When the reaction Mo(NMe2)4 → Mo(NMe2)3* + NMe2* (Mo(NMe2)4 = tetrakis(dimethylamido)molybdenum) at a full inhibitor layer of butanethiol (bound by BuSH → C4H9S* + ½ H2; 6.1 per nm²) on bare W(110) (1.48 nm² cell) is calculated with rev-vdW-DF2//r²SCAN+rVV10 (remark: not checked against measurements; a surface atom is drawn up, over an unknown barrier; from a constrained structure, not a true saddle), the transition-state energy (relative to the separated reactants) is 8.74 eV, the activation barrier (from the adsorbed state) is 9.13 eV and the shift of the transition-state energy by the inhibitor (inhibited less uninhibited surface, each at its best site) is 12.98 eV.
We ran transition-state theory on rev-vdW-DF2//r²SCAN+rVV10 on the reaction C8H18O3P* + H2 → OctPO3H2 + H* at a full inhibitor layer of octylphosphonic acid (bound by OctPO3H2 → PC8H18O3* + ½ H2; 5.0 per nm²) on TiN(100) (clean surface) (in-plane cell area 1.78 nm², pressure of the gas 10 Pa) (remark: r2SCAN+rVV10 missed its lab check on layers' densities and losses; the saddle may be that of another motion) and found that its Arrhenius activation energy of the reaction from the adsorbed state (250 °C) is 1.62 eV, its log10 of the rate constant of the reaction from the adsorbed state in s⁻¹ (250 °C) is -3.2, its log10 of the reverse rate constant in s⁻¹ (250 °C) is 10.5 and its log10 of the reaction probability per collision (250 °C) is -32.6.